Simulation summary

| compound | symmetry | system | theory | volume per atom [Å3/atom] |
|---|---|---|---|---|
| Cr2Co2AlGa | Amm2 | 1 + 1 superlattice | MACE-MPA-0 (machine-learned potential) | 11.7 |